| crystal | space group | case | functional | remark | result |
|---|---|---|---|---|---|
| Ba<sub>2</sub>VO<sub>4</sub> | I4/mmm | - | GGA-PBEsol | - | min. optical phonon freq. at Γ (imag. as negative) 101.0 cm⁻¹ |
| Sc<sub>4</sub>AsTe<sub>4</sub> | I4/m | - | MACE-MPA-0 (machine-learned potential) | - | min. optical phonon freq. at Γ (imag. as negative) 60.33 cm⁻¹ |
| FeNi<sub>6</sub>Cu | P4/mmm | - | DFT-LDA | - | min. optical phonon freq. at Γ (imag. as negative) 160.6 cm⁻¹ |
| SrAuAl | Pnma | - | MACE-MPA-0 (machine-learned potential) | - | min. optical phonon freq. at Γ (imag. as negative) 38.00 cm⁻¹ |
| In<sub>2</sub>Al<sub>4</sub>N<sub>5</sub>P | P3m1 | - | MACE-MPA-0 (machine-learned potential) | - | min. optical phonon freq. at Γ (imag. as negative) 47.96 cm⁻¹ |
| TiSiO<sub>4</sub> | Cmmm | cell parameters taken from GeSiO<sub>4</sub> | r2SCAN meta-GGA | - | min. optical phonon freq. at Γ (imag. as negative) 118.2 cm⁻¹; average high-frequency dielectric constant 5.039; direction-averaged n(0) 2.245 |
| Ba2CoNiSb2 | P-6m2 | - | HSE06 hybrid DFT | doubtful | min. optical phonon freq. at Γ (imag. as negative) -322.3 cm⁻¹ |
| MgK<sub>2</sub>SiSe<sub>4</sub> | I-42m | - | GGA-PBEsol | - | min. optical phonon freq. at Γ (imag. as negative) 41.45 cm⁻¹ |